DFT results

According to HSE, interstitial O near the interface of amorphous HfO2 on amorphous In2O3 (6.8 Å into the amorphous In2O3 from interface 1, bonded to 1 In + 2 O at charge +2, bonded to 4 In at charge -2) (remark: one site in one model; one charge is only metastable; the glass itself may hold the carrier; includes a wider rearrangement of the stack; the defect moves or rebonds away from this site; not converged with the cell's size; its depth differs with its charge; this method missed its lab check) has a transition level above valence band of amorphous In2O3 (0/-1) of 2.91 eV, a transition level below conduction band of amorphous In2O3 (0/-1) of -0.88 eV, a transition level above valence band of amorphous HfO2 (0/-1) of 3.15 eV and a transition level below conduction band of amorphous HfO2 (0/-1) of 2.41 eV.